{"compound": "α-cristobalite SiO2(101) with 4.9 single silanols per nm²", "system": "reaction O-Hf(C5H5)(NMe2)2* + H2O → O-Hf(NMe2)2(OH)* + CpH (co-reactant's ligand exchange; following O-H* + HfCp(NMe2)3 → O-Hf(C5H5)(NMe2)2* + HNMe2; the grafted Hf is bonded to one O of the surface), 1.63 nm² cell", "method": "RPBE//r2SCAN+rVV10", "remark": "r2SCAN+rVV10 missed its lab check on barriers; a higher saddle may lie on the way", "transition-state energy relative to the adsorbed state [eV]": 1.09, "transition state energy with respect to the isolated reactants [eV]": 0.74, "reverse activation barrier measured from the adsorbed final state [eV]": 0.98}
{"compound": "Si(100)(2×1) with two F atoms per dimer (one on each Si)", "system": "etch step (*Si)2(*SiF)SnF + HF(g) → (*Si)(*SiF)SnF2 + *SiH (HF breaking the Sn-Si back bond; Sn in place of the reacting Si atom), 1.18 nm² supercell", "method": "rev-vdW-DF2//r2SCAN+rVV10", "remark": "r2SCAN+rVV10 missed its lab check on barriers", "intrinsic activation barrier (referenced to the adsorbed reactants) [eV]": 1.57, "barrier height relative to the separated reactants [eV]": 0.97, "backward barrier [eV]": 0.88}
{"compound": "amorphous TiO2 with 4.1 OH per nm²", "system": "reaction O-H* + Ru(acac)3 → O-Ru(acac)2* + Hacac (Ru(acac)3 = tris(acetylacetonato)ruthenium), 1.46 nm² cell", "method": "optB88-vdW//r2SCAN+rVV10", "remark": "r2SCAN+rVV10 missed its lab check on barriers; a lower, reacted state exists; one patch of a glass that a learned potential made; the saddle covers only part of the step", "ΔE‡ (from the adsorbed state) [eV]": 1.22}
{"compound": "vitreous Al₂O₃", "system": "reaction Al-O + NH3 → Al-NH2 + H-O of one molecule with one Al-O bond, for a single typical 1.91 Å bond, target Al 5-fold coordinated by O, leaving O 4-fold by Al at 91°, 92° and 156° to the bond", "method": "rev-vdW-DF2 on r2SCAN+rVV10 geometries", "remark": "barely checked against measurements; a learned potential made the glass; other bonds change too; probably about 0.2 eV too low, to judge by coupled cluster on molecules; the search is unsure in glasses with a metal; includes the molecule's move from another atom, where it may react more easily; the attacked bond doesn't fully break; the starting state may be no true minimum", "E_act with respect to the molecule's most favorable state next to the bond [eV]": 1.66}
{"compound": "clean TiN (100) facet", "system": "reaction [C5H7O2]* + RuO4 → [C5H7O2]O2RuO2* at a full inhibitor layer of acetylacetone (enol) (bound by Hacac → C5H7O2* + ½ H2; 3.4 per nm²), 1.78 nm² surface unit cell", "method": "rev-vdW-DF2//r2SCAN+rVV10", "remark": "not checked against measurements; its electronic state is in doubt; the adsorbed precursor is ionized, so this holds only at about one per cell", "ΔE‡ (from the adsorbed state) [eV]": 1.23}
{"compound": "bare Cu(111)", "system": "reaction HfCp(NMe2)3 → Hf(C5H5)(NMe2)2* + NMe2* (HfCp(NMe2)3 = (cyclopentadienyl)tris(dimethylamido)hafnium) at a full inhibitor layer of CF3COOH (bound by CF3COOH → C2O2F3* + ½ H2; 6.1 per nm²), less one molecule per cell,, 1.48 nm² cell", "method": "r2SCAN+rVV10", "remark": "not checked against measurements; a surface atom is drawn up, over an unknown barrier; from a constrained structure, not a true saddle; the adsorbed precursor is ionized, so this holds only at about one per cell; the inhibitors move aside, over an unknown barrier", "ΔE‡ (from the adsorbed state) [eV]": 1.52}
{"compound": "a-HfO₂ (6.7 OH/nm²)", "system": "reaction O-H* + MoF6 → O-MoF5* + HF (with that O pulled off the surface), 1.19 nm² surface unit cell", "method": "r2SCAN+rVV10", "remark": "this method missed its lab check on barriers; a higher saddle may lie on the way; a lower path may exist; includes a rearrangement of the surface; one patch of a glass that a learned potential made; other bonds change too", "ΔE‡ (from the adsorbed state) [eV]": 1.09}
{"compound": "GaN(10-10), with one F on each top Ga and one H on each top N", "system": "etch step *NH + HF(g) → F (on 1 Ga) + *NH-H (HF splitting its H-F bond), 0.99 nm² cell", "method": "r2SCAN+rVV10", "remark": "not checked against measurements", "intrinsic activation barrier (referenced to the adsorbed reactants) [eV]": 1.69, "barrier height relative to the separated reactants [eV]": 1.06, "backward barrier [eV]": 0.35}
{"compound": "hydroxylated hexagonal La2O3(0001), with 10.0 OH per nm²", "system": "reaction OH* + aniline → NHPh* + H2O, 1.20 nm² cell", "method": "optB88-vdW//r2SCAN+rVV10", "remark": "r2SCAN+rVV10 missed its lab check on barriers; includes a rearrangement of the surface; the slab has a lower form; the surface has many forms, and lower ones may exist", "ΔE‡ (from the adsorbed state) [eV]": 0.40}
{"compound": "clean Pt(111)", "system": "reaction Hf(NEtMe)4 → Hf(NEtMe)3* + NEtMe* (Hf(NEtMe)4 = tetrakis(ethylmethylamido)hafnium), 1.07 nm² surface unit cell", "method": "r2SCAN+rVV10", "remark": "this method missed its lab check on barriers; crowded by its periodic images; its electronic state is in doubt; the saddle may be that of another motion", "ΔE‡ (from the adsorbed state) [eV]": 0.67, "TS energy relative to separated reactants [eV]": -3.54}
{"compound": "Ge(100)(2×1) with two Br atoms per dimer (one on each Ge)", "system": "etch step (*Ge)2(*GeBr)GeBr + Br2(g) → (*Ge)2GeBr2 + *GeBr2 (Br2 breaking the Ge-Ge dimer bond), 1.28 nm² supercell", "method": "HSE06-D3(BJ)//r2SCAN+rVV10 with a ωB97M-V cluster correction", "remark": "r2SCAN+rVV10 missed its lab check on barriers; a lower path may exist", "intrinsic activation barrier (referenced to the adsorbed reactants) [eV]": 0.75, "barrier height relative to the separated reactants [eV]": 0.53, "backward barrier [eV]": 0.98, "overall reaction barrier, taken as the greatest climb from any state to one after it [eV]": 0.90}
{"compound": "H:Si(001)-2×1", "system": "reaction GaCH3(g) + H* → GaH(CH3)* (insertion in a surface bond) at a surface Ge atom next to Si, 2.36 nm² surface cell", "method": "HSE06-D3(BJ)//r2SCAN+rVV10", "remark": "not checked against measurements", "transition-state energy above the adsorbed reactants [eV]": 1.02, "ETS relative to the separated reactants [eV]": 0.21, "reverse activation barrier Ea,r [eV]": 1.67}